Relaxed structures from a DFT study of Be at the Σ9 (114)[1-10] symmetric tilt grain boundary in bcc Mo

They can include metastable forms and reference structures, such as a clean host or a free molecule. Learned potentials proposed many of the starting structures, and made any amorphous part.

A periodic cell (1 Be and 143 Mo atoms), relaxed in r2SCAN with the first 20 atoms held:
144
Lattice="8.9117 0 0 0 9.4523 0 0 0 27.2938" pbc="T T T"
Mo 1.114 3.699 0.082
Mo 5.57 3.699 0.082
Mo 3.342 8.425 0.082
Mo 7.798 8.425 0.082
Mo 1.114 1.07 0.304
Mo 5.57 1.07 0.304
Mo 3.342 5.796 0.304
Mo 7.798 5.796 0.304
Mo 3.342 3.192 1.466
Mo 7.798 3.192 1.466
Mo 1.114 7.918 1.466
Mo 5.57 7.918 1.466
Mo 3.342 0.528 25.355
Mo 7.798 0.528 25.355
Mo 1.114 5.255 25.355
Mo 5.57 5.255 25.355
Mo 3.342 3.078 26.033
Mo 7.798 3.078 26.033
Mo 1.114 7.804 26.033
Mo 5.57 7.804 26.033
Mo 3.342 0.624 2.1
Mo 7.797 0.624 2.101
Mo 1.113 5.348 2.103
Mo 5.569 5.349 2.1
Mo 1.115 2.661 2.876
Mo 5.57 2.661 2.875
Mo 3.341 7.387 2.875
Mo 7.798 7.387 2.875
Mo 1.113 0.06 3.574
Mo 5.569 0.059 3.572
Mo 3.341 4.785 3.573
Mo 7.798 4.784 3.573
Mo 3.34 2.127 4.369
Mo 7.797 2.127 4.368
Mo 1.113 6.855 4.366
Mo 5.568 6.854 4.366
Mo 1.112 4.25 5.076
Mo 5.568 4.251 5.071
Mo 3.339 8.977 5.071
Mo 7.798 8.977 5.071
Mo 1.111 1.618 5.844
Mo 5.568 1.618 5.84
Mo 3.339 6.346 5.84
Mo 7.796 6.346 5.84
Mo 3.339 3.729 6.556
Mo 7.795 3.729 6.555
Mo 1.111 8.456 6.558
Mo 5.567 8.46 6.556
Mo 1.11 5.809 7.347
Mo 5.566 5.814 7.347
Mo 3.334 1.086 7.357
Mo 7.799 1.087 7.356
Mo 1.11 3.194 8.079
Mo 5.566 3.199 8.055
Mo 3.335 7.929 8.062
Mo 7.796 7.93 8.061
Mo 1.109 0.567 8.837
Mo 5.564 0.575 8.823
Mo 3.335 5.294 8.819
Mo 7.795 5.294 8.818
Mo 3.332 2.685 9.543
Mo 7.799 2.685 9.543
Mo 1.11 7.416 9.53
Mo 5.565 7.42 9.521
Mo 3.331 0.026 10.339
Mo 7.799 0.026 10.338
Mo 1.109 4.75 10.32
Mo 5.565 4.761 10.317
Mo 5.566 2.166 11.009
Mo 3.331 6.891 11.022
Mo 7.799 6.892 11.021
Mo 1.109 2.127 11.114
Mo 5.565 8.923 11.742
Mo 3.336 4.182 11.766
Mo 7.793 4.184 11.765
Mo 1.108 8.944 11.873
Mo 3.306 1.628 12.438
Mo 7.824 1.629 12.439
Mo 1.11 6.364 12.4
Mo 5.565 6.383 12.393
Mo 5.566 1.059 13.74
Mo 3.333 5.762 13.739
Mo 7.799 5.762 13.738
Be 1.109 1.139 13.751
Mo 1.108 3.673 13.799
Mo 3.2 8.509 13.823
Mo 7.927 8.508 13.822
Mo 5.564 3.685 13.864
Mo 3.308 1.554 15.059
Mo 7.822 1.553 15.059
Mo 1.109 6.294 15.103
Mo 5.565 6.325 15.088
Mo 1.11 8.885 15.61
Mo 3.34 4.122 15.702
Mo 7.789 4.123 15.7
Mo 5.565 8.867 15.729
Mo 1.109 2.067 16.386
Mo 5.566 2.095 16.491
Mo 3.331 6.826 16.473
Mo 7.8 6.826 16.473
Mo 1.11 4.682 17.175
Mo 5.565 4.69 17.17
Mo 3.334 9.41 17.163
Mo 7.797 9.41 17.163
Mo 3.333 2.613 17.957
Mo 7.799 2.613 17.957
Mo 1.11 7.338 17.974
Mo 5.567 7.345 17.977
Mo 1.11 0.488 18.659
Mo 5.566 0.495 18.671
Mo 3.336 5.214 18.672
Mo 7.797 5.214 18.671
Mo 1.111 3.109 19.415
Mo 5.567 3.115 19.437
Mo 3.337 7.844 19.433
Mo 7.796 7.845 19.433
Mo 3.334 1.003 20.145
Mo 7.8 1.003 20.144
Mo 1.111 5.726 20.154
Mo 5.567 5.73 20.151
Mo 3.341 3.643 20.948
Mo 7.795 3.643 20.948
Mo 1.113 8.369 20.946
Mo 5.568 8.374 20.948
Mo 1.112 1.527 21.654
Mo 5.568 1.527 21.658
Mo 3.34 6.254 21.657
Mo 7.796 6.254 21.657
Mo 1.113 4.15 22.408
Mo 5.569 4.151 22.414
Mo 3.339 8.878 22.414
Mo 7.798 8.878 22.414
Mo 3.34 2.027 23.134
Mo 7.797 2.027 23.134
Mo 1.113 6.754 23.136
Mo 5.569 6.754 23.136
Mo 3.342 4.685 23.927
Mo 7.798 4.686 23.927
Mo 1.113 9.412 23.925
Mo 5.57 9.412 23.927
Mo 1.115 2.562 24.637
Mo 5.57 2.561 24.638
Mo 3.342 7.287 24.638
Mo 7.799 7.287 24.638

A periodic cell (1 Be and 144 Mo atoms), relaxed in r2SCAN with the first 20 atoms held:
145
Lattice="8.9117 0 0 0 9.4523 0 0 0 27.2938" pbc="T T T"
Mo 1.114 3.699 0.082
Mo 5.57 3.699 0.082
Mo 3.342 8.425 0.082
Mo 7.798 8.425 0.082
Mo 1.114 1.07 0.304
Mo 5.57 1.07 0.304
Mo 3.342 5.796 0.304
Mo 7.798 5.796 0.304
Mo 3.342 3.192 1.466
Mo 7.798 3.192 1.466
Mo 1.114 7.918 1.466
Mo 5.57 7.918 1.466
Mo 3.342 0.528 25.355
Mo 7.798 0.528 25.355
Mo 1.114 5.255 25.355
Mo 5.57 5.255 25.355
Mo 3.342 3.078 26.033
Mo 7.798 3.078 26.033
Mo 1.114 7.804 26.033
Mo 5.57 7.804 26.033
Mo 3.343 0.625 2.083
Mo 7.799 0.625 2.083
Mo 1.115 5.351 2.083
Mo 5.57 5.351 2.083
Mo 1.117 2.66 2.855
Mo 5.571 2.66 2.855
Mo 3.344 7.387 2.854
Mo 7.8 7.387 2.852
Mo 7.8 4.788 3.547
Mo 1.117 0.061 3.55
Mo 5.572 0.061 3.55
Mo 3.344 4.787 3.55
Mo 3.344 2.128 4.342
Mo 7.8 2.128 4.339
Mo 1.117 6.855 4.34
Mo 5.57 6.856 4.339
Mo 1.117 4.253 5.038
Mo 5.571 4.253 5.037
Mo 3.344 8.979 5.04
Mo 7.8 8.978 5.037
Mo 1.117 1.62 5.803
Mo 5.572 1.62 5.803
Mo 3.344 6.35 5.8
Mo 7.8 6.35 5.792
Mo 3.344 3.731 6.514
Mo 7.8 3.734 6.504
Mo 1.118 8.458 6.516
Mo 5.571 8.457 6.516
Mo 3.344 1.087 7.311
Mo 7.8 1.086 7.3
Mo 1.119 5.815 7.301
Mo 5.569 5.815 7.3
Mo 1.118 3.2 8.004
Mo 5.569 3.201 8.003
Mo 3.344 7.926 8.016
Mo 7.799 7.926 8.007
Mo 7.799 5.31 8.732
Mo 1.121 0.568 8.766
Mo 5.566 0.568 8.766
Mo 3.343 5.301 8.758
Mo 7.8 2.683 9.447
Mo 3.344 2.691 9.488
Mo 1.12 7.417 9.488
Mo 5.569 7.417 9.488
Mo 7.8 0.004 10.238
Mo 3.344 0.028 10.278
Mo 1.126 4.762 10.252
Mo 5.563 4.763 10.251
Mo 1.121 2.146 10.968
Mo 5.57 2.146 10.967
Mo 3.345 6.88 10.989
Mo 7.8 6.895 10.978
Mo 7.801 4.214 11.562
Mo 3.345 4.194 11.683
Mo 1.127 8.905 11.707
Mo 5.562 8.906 11.709
Mo 7.802 1.545 12.298
Mo 3.345 1.649 12.384
Mo 1.108 6.351 12.379
Mo 5.579 6.352 12.377
Mo 1.105 1.029 13.725
Mo 5.586 1.035 13.725
Be 7.789 3.341 13.714
Mo 7.797 5.71 13.726
Mo 3.342 5.765 13.724
Mo 3.34 8.398 13.954
Mo 7.795 8.364 13.981
Mo 1.217 3.649 14.056
Mo 5.452 3.654 14.056
Mo 3.341 1.52 15.13
Mo 1.106 6.263 15.118
Mo 5.573 6.265 15.12
Mo 7.797 1.523 15.155
Mo 1.109 8.828 15.737
Mo 5.57 8.829 15.734
Mo 3.339 4.113 15.773
Mo 7.795 4.149 15.897
Mo 1.114 2.062 16.535
Mo 5.566 2.062 16.535
Mo 3.34 6.796 16.515
Mo 7.795 6.802 16.527
Mo 1.127 4.672 17.246
Mo 5.552 4.673 17.247
Mo 3.34 9.387 17.218
Mo 7.795 9.377 17.235
Mo 3.341 2.587 18.018
Mo 7.796 2.587 18.042
Mo 1.114 7.32 18.012
Mo 5.567 7.32 18.013
Mo 1.113 0.465 18.713
Mo 5.567 0.465 18.713
Mo 3.34 5.199 18.726
Mo 7.796 5.208 18.747
Mo 1.114 3.096 19.486
Mo 5.568 3.097 19.486
Mo 3.341 7.824 19.476
Mo 7.796 7.826 19.482
Mo 3.341 0.986 20.191
Mo 7.797 0.985 20.197
Mo 1.117 5.717 20.199
Mo 5.565 5.717 20.199
Mo 3.341 3.631 20.987
Mo 7.797 3.634 20.992
Mo 1.115 8.358 20.983
Mo 5.568 8.358 20.983
Mo 1.114 1.517 21.689
Mo 5.569 1.516 21.69
Mo 3.341 6.247 21.692
Mo 7.797 6.247 21.698
Mo 1.115 4.143 22.443
Mo 5.568 4.143 22.443
Mo 3.342 8.868 22.439
Mo 7.798 8.869 22.441
Mo 3.341 2.021 23.157
Mo 7.797 2.022 23.159
Mo 1.115 6.749 23.159
Mo 5.569 6.749 23.159
Mo 3.343 4.682 23.945
Mo 7.798 4.682 23.946
Mo 1.114 9.407 23.944
Mo 5.571 9.407 23.944
Mo 1.115 2.556 24.654
Mo 5.57 2.556 24.654
Mo 3.343 7.283 24.655
Mo 7.799 7.283 24.657

A periodic cell (1 Be and 144 Mo atoms), relaxed in r2SCAN with the first 20 atoms held:
145
Lattice="8.9117 0 0 0 9.4523 0 0 0 27.2938" pbc="T T T"
Mo 1.114 3.699 0.082
Mo 5.57 3.699 0.082
Mo 3.342 8.425 0.082
Mo 7.798 8.425 0.082
Mo 1.114 1.07 0.304
Mo 5.57 1.07 0.304
Mo 3.342 5.796 0.304
Mo 7.798 5.796 0.304
Mo 3.342 3.192 1.466
Mo 7.798 3.192 1.466
Mo 1.114 7.918 1.466
Mo 5.57 7.918 1.466
Mo 3.342 0.528 25.355
Mo 7.798 0.528 25.355
Mo 1.114 5.255 25.355
Mo 5.57 5.255 25.355
Mo 3.342 3.078 26.033
Mo 7.798 3.078 26.033
Mo 1.114 7.804 26.033
Mo 5.57 7.804 26.033
Mo 3.341 0.618 2.076
Mo 7.798 0.618 2.077
Mo 1.114 5.342 2.08
Mo 5.57 5.342 2.079
Mo 3.343 7.37 2.849
Mo 1.114 2.646 2.852
Mo 5.571 2.646 2.852
Mo 7.799 7.37 2.851
Mo 1.115 0.04 3.546
Mo 5.571 0.04 3.546
Mo 3.343 4.768 3.55
Mo 7.799 4.767 3.55
Mo 3.344 2.106 4.327
Mo 7.799 2.106 4.33
Mo 1.114 6.83 4.332
Mo 5.572 6.831 4.332
Mo 1.115 4.223 5.033
Mo 5.572 4.223 5.032
Mo 3.344 8.952 5.024
Mo 7.799 8.952 5.028
Mo 1.113 1.59 5.797
Mo 5.572 1.589 5.796
Mo 3.343 6.311 5.792
Mo 7.799 6.311 5.797
Mo 3.343 3.696 6.509
Mo 7.798 3.694 6.512
Mo 1.114 8.42 6.503
Mo 5.572 8.42 6.503
Mo 7.798 1.048 7.284
Mo 3.342 1.055 7.267
Mo 1.113 5.767 7.289
Mo 5.572 5.766 7.289
Mo 1.112 3.149 8.003
Mo 5.573 3.149 8.002
Mo 3.343 7.882 7.978
Mo 7.799 7.877 7.991
Mo 1.108 0.519 8.757
Mo 5.577 0.52 8.757
Mo 3.342 5.23 8.761
Mo 7.798 5.235 8.772
Mo 3.343 2.63 9.465
Mo 7.798 2.632 9.482
Mo 1.107 7.353 9.454
Mo 5.577 7.352 9.454
Mo 3.343 9.449 10.174
Mo 7.798 9.435 10.243
Mo 1.113 4.693 10.264
Mo 5.571 4.693 10.263
Mo 3.342 6.803 10.89
Mo 7.798 6.812 10.949
Mo 1.116 2.096 10.96
Mo 5.57 2.097 10.96
Mo 7.799 4.117 11.743
Mo 1.089 8.863 11.676
Mo 5.597 8.863 11.676
Mo 3.343 4.134 11.753
Mo 3.344 1.572 12.341
Mo 1.104 6.261 12.347
Mo 5.583 6.261 12.347
Mo 7.799 1.547 12.379
Mo 3.343 8.33 12.989
Mo 1.127 3.637 13.53
Mo 5.556 3.638 13.528
Mo 7.798 8.378 13.469
Mo 7.801 5.762 13.75
Mo 1.128 0.996 13.76
Mo 5.562 0.996 13.759
Mo 3.345 5.802 13.757
Mo 3.344 1.573 15.119
Mo 7.8 1.615 15.105
Mo 1.13 6.377 15.115
Mo 5.559 6.375 15.116
Be 3.341 8.573 15.179
Mo 3.342 4.162 15.762
Mo 7.799 4.17 15.767
Mo 1.074 8.903 15.852
Mo 5.611 8.902 15.852
Mo 1.116 2.127 16.502
Mo 5.569 2.127 16.502
Mo 7.799 6.831 16.499
Mo 3.343 6.767 16.632
Mo 7.798 0.002 17.237
Mo 1.103 4.705 17.199
Mo 5.582 4.705 17.2
Mo 3.342 0.022 17.351
Mo 7.799 2.647 18.001
Mo 3.342 2.654 18.009
Mo 1.103 7.37 18.039
Mo 5.582 7.369 18.039
Mo 3.343 5.233 18.741
Mo 7.798 5.239 18.719
Mo 1.105 0.528 18.759
Mo 5.579 0.527 18.758
Mo 1.115 3.138 19.474
Mo 5.57 3.139 19.474
Mo 3.342 7.86 19.524
Mo 7.798 7.86 19.482
Mo 3.343 1.035 20.219
Mo 7.798 1.028 20.191
Mo 1.111 5.741 20.188
Mo 5.574 5.741 20.188
Mo 3.343 3.659 20.991
Mo 7.799 3.66 20.982
Mo 1.114 8.389 20.997
Mo 5.572 8.389 20.996
Mo 1.113 1.548 21.704
Mo 5.573 1.548 21.703
Mo 3.343 6.27 21.697
Mo 7.799 6.271 21.692
Mo 1.113 4.165 22.439
Mo 5.572 4.165 22.439
Mo 7.798 8.889 22.445
Mo 3.343 8.892 22.454
Mo 3.342 2.042 23.164
Mo 7.798 2.039 23.158
Mo 1.114 6.761 23.158
Mo 5.571 6.761 23.158
Mo 7.799 4.694 23.947
Mo 3.343 4.694 23.951
Mo 1.114 9.421 23.951
Mo 5.572 9.422 23.951
Mo 1.114 2.567 24.66
Mo 5.572 2.566 24.66
Mo 3.343 7.291 24.658
Mo 7.799 7.29 24.657

A periodic cell (1 Be and 143 Mo atoms), relaxed in r2SCAN with the first 20 atoms held:
144
Lattice="8.9117 0 0 0 9.4523 0 0 0 27.2938" pbc="T T T"
Mo 1.114 3.699 0.082
Mo 5.57 3.699 0.082
Mo 3.342 8.425 0.082
Mo 7.798 8.425 0.082
Mo 1.114 1.07 0.304
Mo 5.57 1.07 0.304
Mo 3.342 5.796 0.304
Mo 7.798 5.796 0.304
Mo 3.342 3.192 1.466
Mo 7.798 3.192 1.466
Mo 1.114 7.918 1.466
Mo 5.57 7.918 1.466
Mo 3.342 0.528 25.355
Mo 7.798 0.528 25.355
Mo 1.114 5.255 25.355
Mo 5.57 5.255 25.355
Mo 3.342 3.078 26.033
Mo 7.798 3.078 26.033
Mo 1.114 7.804 26.033
Mo 5.57 7.804 26.033
Mo 3.342 0.63 2.098
Mo 7.797 0.629 2.099
Mo 1.114 5.356 2.093
Mo 5.569 5.356 2.094
Mo 1.114 2.671 2.877
Mo 5.57 2.671 2.877
Mo 3.342 7.396 2.874
Mo 7.798 7.398 2.876
Mo 1.115 0.073 3.57
Mo 5.569 0.073 3.571
Mo 3.342 4.797 3.571
Mo 7.798 4.798 3.57
Mo 3.341 2.144 4.366
Mo 7.797 2.144 4.364
Mo 1.113 6.872 4.361
Mo 5.57 6.873 4.361
Mo 1.113 4.272 5.065
Mo 5.57 4.271 5.065
Mo 3.342 8.998 5.07
Mo 7.798 8.998 5.07
Mo 1.114 1.64 5.843
Mo 5.568 1.64 5.844
Mo 3.341 6.369 5.836
Mo 7.797 6.37 5.836
Mo 3.34 3.755 6.556
Mo 7.796 3.757 6.552
Mo 1.113 8.486 6.551
Mo 5.568 8.486 6.551
Mo 7.796 1.116 7.347
Mo 1.112 5.849 7.332
Mo 5.567 5.849 7.332
Mo 3.34 1.114 7.35
Mo 1.114 3.233 8.05
Mo 5.565 3.233 8.05
Mo 3.34 7.961 8.056
Mo 7.795 7.964 8.061
Mo 1.117 0.6 8.842
Mo 5.561 0.6 8.843
Mo 3.339 5.332 8.814
Mo 7.794 5.332 8.816
Mo 7.795 2.721 9.528
Mo 1.114 7.463 9.525
Mo 5.564 7.463 9.525
Mo 3.339 2.718 9.551
Mo 7.795 0.079 10.333
Mo 1.107 4.809 10.292
Mo 5.57 4.81 10.291
Mo 3.339 0.075 10.358
Mo 1.119 2.201 11.025
Mo 5.559 2.201 11.025
Mo 3.339 6.941 11.014
Mo 7.794 6.951 11.029
Mo 3.339 4.239 11.755
Mo 7.794 4.245 11.76
Mo 1.123 8.991 11.86
Mo 5.555 8.992 11.861
Mo 7.795 1.661 12.423
Mo 1.124 6.399 12.399
Mo 5.554 6.399 12.399
Mo 3.338 1.72 12.545
Mo 1.048 3.796 13.441
Mo 5.628 3.797 13.439
Mo 7.793 8.532 13.524
Mo 3.337 8.458 13.723
Mo 3.34 5.771 13.769
Mo 7.797 5.837 13.788
Mo 1.192 1.207 13.853
Mo 5.487 1.209 13.855
Mo 7.795 1.564 15.128
Mo 1.114 6.288 15.124
Mo 5.566 6.288 15.125
Be 3.338 1.29 15.246
Mo 3.339 3.969 15.615
Mo 1.171 8.87 15.734
Mo 5.507 8.871 15.734
Mo 7.794 4.123 15.761
Mo 1.118 2.053 16.472
Mo 5.559 2.053 16.473
Mo 3.34 6.757 16.486
Mo 7.795 6.827 16.493
Mo 1.123 4.651 17.159
Mo 5.556 4.652 17.16
Mo 3.339 9.343 17.244
Mo 7.795 9.399 17.189
Mo 3.339 2.55 17.892
Mo 7.796 2.606 17.997
Mo 1.106 7.313 17.987
Mo 5.573 7.314 17.988
Mo 1.108 0.464 18.705
Mo 5.571 0.464 18.705
Mo 3.34 5.175 18.665
Mo 7.796 5.194 18.697
Mo 1.117 3.094 19.436
Mo 5.562 3.093 19.437
Mo 3.339 7.81 19.445
Mo 7.795 7.82 19.454
Mo 1.117 5.705 20.149
Mo 5.563 5.704 20.149
Mo 3.34 0.986 20.166
Mo 7.796 0.985 20.158
Mo 3.341 3.616 20.933
Mo 7.797 3.628 20.956
Mo 1.115 8.352 20.959
Mo 5.567 8.352 20.96
Mo 1.115 1.516 21.667
Mo 5.568 1.516 21.667
Mo 3.341 6.232 21.664
Mo 7.797 6.241 21.667
Mo 1.115 4.137 22.419
Mo 5.569 4.137 22.419
Mo 3.342 8.864 22.417
Mo 7.798 8.867 22.423
Mo 3.342 2.02 23.139
Mo 7.797 2.017 23.138
Mo 1.114 6.743 23.137
Mo 5.569 6.742 23.138
Mo 3.342 4.676 23.922
Mo 7.798 4.679 23.93
Mo 1.116 9.406 23.931
Mo 5.569 9.406 23.931
Mo 1.115 2.557 24.642
Mo 5.571 2.556 24.642
Mo 3.342 7.279 24.646
Mo 7.799 7.282 24.644

A periodic cell (1 Be and 144 Mo atoms), relaxed in r2SCAN with the first 20 atoms held:
145
Lattice="8.9117 0 0 0 9.4523 0 0 0 27.2938" pbc="T T T"
Mo 1.114 3.699 0.082
Mo 5.57 3.699 0.082
Mo 3.342 8.425 0.082
Mo 7.798 8.425 0.082
Mo 1.114 1.07 0.304
Mo 5.57 1.07 0.304
Mo 3.342 5.796 0.304
Mo 7.798 5.796 0.304
Mo 3.342 3.192 1.466
Mo 7.798 3.192 1.466
Mo 1.114 7.918 1.466
Mo 5.57 7.918 1.466
Mo 3.342 0.528 25.355
Mo 7.798 0.528 25.355
Mo 1.114 5.255 25.355
Mo 5.57 5.255 25.355
Mo 3.342 3.078 26.033
Mo 7.798 3.078 26.033
Mo 1.114 7.804 26.033
Mo 5.57 7.804 26.033
Mo 3.344 0.632 2.08
Mo 7.798 0.631 2.08
Mo 1.115 5.358 2.077
Mo 5.571 5.358 2.078
Mo 1.115 2.67 2.851
Mo 5.572 2.67 2.854
Mo 3.345 7.398 2.852
Mo 7.798 7.398 2.853
Mo 1.116 0.076 3.546
Mo 5.572 0.074 3.549
Mo 3.344 4.801 3.545
Mo 7.799 4.801 3.545
Mo 3.344 2.145 4.338
Mo 7.798 2.145 4.339
Mo 1.115 6.876 4.331
Mo 5.571 6.873 4.337
Mo 1.116 4.276 5.029
Mo 5.571 4.273 5.035
Mo 3.345 9.002 5.038
Mo 7.798 9.002 5.038
Mo 1.116 1.648 5.794
Mo 5.571 1.647 5.801
Mo 3.345 6.377 5.791
Mo 7.797 6.377 5.791
Mo 3.344 3.761 6.507
Mo 7.798 3.76 6.507
Mo 1.115 8.489 6.507
Mo 5.571 8.487 6.515
Mo 3.344 1.118 7.306
Mo 7.797 1.118 7.306
Mo 5.57 5.849 7.298
Mo 1.114 5.857 7.27
Mo 1.114 3.231 7.982
Mo 5.57 3.231 8.009
Mo 3.343 7.964 8.008
Mo 7.798 7.964 8.008
Mo 3.353 5.348 8.735
Mo 7.787 5.348 8.735
Mo 1.114 0.617 8.751
Mo 5.57 0.608 8.769
Mo 3.347 2.73 9.471
Mo 7.794 2.73 9.471
Mo 1.114 7.477 9.471
Mo 5.57 7.459 9.493
Mo 1.115 4.853 10.14
Mo 3.353 0.08 10.279
Mo 7.787 0.08 10.278
Mo 5.571 4.809 10.251
Mo 1.115 2.185 10.952
Mo 5.571 2.184 11.002
Mo 3.349 6.939 10.981
Mo 7.793 6.939 10.981
Mo 3.383 4.243 11.631
Mo 7.759 4.243 11.631
Mo 5.571 8.948 11.7
Mo 1.115 8.974 11.659
Mo 3.338 1.681 12.396
Mo 7.806 1.681 12.396
Be 1.115 4.144 12.363
Mo 5.571 6.387 12.397
Mo 1.116 6.479 12.372
Mo 5.571 1.012 13.736
Mo 3.309 5.707 13.718
Mo 7.834 5.707 13.718
Mo 1.115 0.959 13.755
Mo 5.568 3.632 14.037
Mo 3.353 8.329 14.011
Mo 7.783 8.328 14.012
Mo 1.114 3.451 14.447
Mo 3.357 1.457 15.148
Mo 7.781 1.457 15.148
Mo 1.114 6.208 15.144
Mo 5.569 6.201 15.111
Mo 5.569 8.768 15.746
Mo 3.362 4.057 15.794
Mo 7.777 4.057 15.795
Mo 1.113 8.769 15.766
Mo 5.569 2.008 16.541
Mo 3.341 6.735 16.532
Mo 7.798 6.735 16.532
Mo 1.114 1.996 16.591
Mo 5.57 4.622 17.243
Mo 3.346 9.334 17.236
Mo 7.793 9.334 17.236
Mo 1.114 4.629 17.301
Mo 3.348 2.541 18.037
Mo 7.793 2.541 18.038
Mo 1.114 7.267 18.026
Mo 5.57 7.27 18.012
Mo 1.114 0.415 18.734
Mo 5.569 0.421 18.721
Mo 3.347 5.154 18.731
Mo 7.794 5.154 18.731
Mo 1.115 3.061 19.504
Mo 5.571 3.059 19.495
Mo 3.345 7.781 19.488
Mo 7.795 7.781 19.488
Mo 7.796 0.95 20.204
Mo 3.345 0.95 20.204
Mo 1.114 5.686 20.219
Mo 5.57 5.682 20.206
Mo 3.344 3.602 20.994
Mo 7.797 3.602 20.993
Mo 1.115 8.33 20.989
Mo 5.571 8.328 20.985
Mo 1.114 1.49 21.701
Mo 5.57 1.491 21.695
Mo 3.344 6.22 21.694
Mo 7.797 6.22 21.694
Mo 5.571 4.122 22.448
Mo 3.343 8.846 22.446
Mo 7.798 8.846 22.445
Mo 1.115 4.122 22.451
Mo 3.343 2.005 23.161
Mo 7.797 2.005 23.161
Mo 1.114 6.732 23.166
Mo 5.57 6.732 23.162
Mo 3.343 4.668 23.947
Mo 7.799 4.668 23.947
Mo 1.115 9.395 23.944
Mo 5.571 9.395 23.943
Mo 1.115 2.546 24.66
Mo 5.571 2.546 24.658
Mo 3.344 7.274 24.656
Mo 7.799 7.274 24.656

A periodic cell (1 Be and 144 Mo atoms), relaxed in r2SCAN with the first 20 atoms held:
145
Lattice="8.9117 0 0 0 9.4523 0 0 0 27.2938" pbc="T T T"
Mo 1.114 3.699 0.082
Mo 5.57 3.699 0.082
Mo 3.342 8.425 0.082
Mo 7.798 8.425 0.082
Mo 1.114 1.07 0.304
Mo 5.57 1.07 0.304
Mo 3.342 5.796 0.304
Mo 7.798 5.796 0.304
Mo 3.342 3.192 1.466
Mo 7.798 3.192 1.466
Mo 1.114 7.918 1.466
Mo 5.57 7.918 1.466
Mo 3.342 0.528 25.355
Mo 7.798 0.528 25.355
Mo 1.114 5.255 25.355
Mo 5.57 5.255 25.355
Mo 3.342 3.078 26.033
Mo 7.798 3.078 26.033
Mo 1.114 7.804 26.033
Mo 5.57 7.804 26.033
Mo 3.342 0.617 2.081
Mo 7.797 0.617 2.081
Mo 1.114 5.344 2.085
Mo 5.57 5.345 2.083
Mo 1.115 2.647 2.849
Mo 5.57 2.648 2.852
Mo 3.342 7.374 2.857
Mo 7.798 7.373 2.857
Mo 1.114 0.044 3.554
Mo 5.571 0.046 3.552
Mo 3.342 4.768 3.553
Mo 7.8 4.769 3.553
Mo 3.342 2.11 4.339
Mo 7.797 2.11 4.339
Mo 1.114 6.835 4.334
Mo 5.57 6.835 4.335
Mo 1.115 4.229 5.039
Mo 5.57 4.23 5.038
Mo 3.343 8.956 5.036
Mo 7.797 8.955 5.036
Mo 1.113 1.596 5.797
Mo 5.57 1.597 5.798
Mo 3.341 6.32 5.806
Mo 7.797 6.319 5.806
Mo 3.342 3.7 6.519
Mo 7.796 3.7 6.518
Mo 1.114 8.427 6.516
Mo 5.569 8.429 6.512
Mo 3.342 1.054 7.299
Mo 7.796 1.054 7.3
Mo 1.113 5.78 7.29
Mo 5.569 5.78 7.294
Mo 1.113 3.163 8.009
Mo 5.569 3.161 8.006
Mo 3.339 7.885 8.003
Mo 7.798 7.885 8.003
Mo 1.112 0.532 8.758
Mo 5.568 0.53 8.756
Mo 3.341 5.244 8.779
Mo 7.795 5.244 8.779
Mo 3.342 2.634 9.483
Mo 7.794 2.634 9.483
Mo 1.112 7.361 9.481
Mo 5.569 7.36 9.468
Mo 1.112 4.702 10.25
Mo 5.568 4.712 10.259
Mo 3.346 9.436 10.258
Mo 7.79 9.436 10.258
Mo 1.112 2.086 10.973
Mo 5.568 2.119 10.969
Mo 3.332 6.831 10.953
Mo 7.804 6.83 10.954
Mo 1.112 8.891 11.68
Mo 5.568 8.88 11.674
Mo 3.339 4.147 11.75
Mo 7.799 4.147 11.75
Mo 3.34 1.539 12.379
Mo 7.797 1.541 12.379
Mo 1.113 6.311 12.386
Mo 5.569 6.275 12.365
Mo 1.112 3.534 13.259
Mo 3.48 8.385 13.414
Mo 7.656 8.384 13.417
Mo 5.566 3.674 13.503
Mo 5.571 1.044 13.75
Mo 1.113 0.914 13.834
Mo 3.34 5.799 13.764
Mo 7.797 5.798 13.765
Mo 1.113 7.836 14.588
Mo 3.348 1.583 15.141
Mo 7.789 1.583 15.142
Mo 1.113 5.357 15.134
Mo 5.569 6.331 15.108
Mo 3.447 4.127 15.801
Mo 7.69 4.128 15.802
Mo 5.568 8.877 15.778
Be 1.111 9.404 16.276
Mo 5.568 2.12 16.488
Mo 1.114 2.293 16.471
Mo 3.316 6.841 16.479
Mo 7.82 6.84 16.479
Mo 3.355 0.001 17.214
Mo 7.78 0 17.214
Mo 5.567 4.732 17.252
Mo 1.111 4.696 17.486
Mo 1.112 7.397 17.873
Mo 3.354 2.643 18.035
Mo 7.783 2.643 18.034
Mo 5.568 7.374 17.985
Mo 1.113 0.543 18.7
Mo 5.568 0.516 18.71
Mo 3.367 5.267 18.742
Mo 7.769 5.268 18.743
Mo 1.112 3.134 19.524
Mo 5.568 3.132 19.479
Mo 3.332 7.876 19.455
Mo 7.804 7.877 19.455
Mo 3.338 1.026 20.193
Mo 7.799 1.027 20.192
Mo 1.112 5.786 20.232
Mo 5.569 5.769 20.191
Mo 3.342 3.672 20.994
Mo 7.796 3.672 20.994
Mo 1.113 8.384 20.954
Mo 5.569 8.392 20.964
Mo 1.113 1.541 21.688
Mo 5.57 1.545 21.679
Mo 3.345 6.286 21.687
Mo 7.792 6.285 21.687
Mo 1.113 4.172 22.447
Mo 5.569 4.17 22.44
Mo 3.34 8.896 22.43
Mo 7.798 8.895 22.43
Mo 3.341 2.041 23.16
Mo 7.797 2.041 23.16
Mo 1.114 6.775 23.162
Mo 5.57 6.771 23.153
Mo 3.342 4.7 23.949
Mo 7.798 4.7 23.947
Mo 1.114 9.419 23.934
Mo 5.57 9.421 23.938
Mo 1.114 2.562 24.654
Mo 5.571 2.565 24.653
Mo 3.344 7.295 24.653
Mo 7.798 7.295 24.653
